First-principles data

Compound & Symmetry & Functional & Volume [A^3/atom] \\
\hline
Na3SCl & R3c & r²SCAN+rVV10 & 25.1 \\
Rb$_3$TlCl$_4$ & R$\bar{3}$m, no. 166 & r²SCAN+rVV10 & 28.8 \\
KTlAl$_2$Te$_4$ & I$\bar{4}$, no. 82 & r²SCAN & 35.7 \\
Zr$_2$SnC MAX phase & P6$_3$/mmc, no. 194 & r²SCAN & 18.1 \\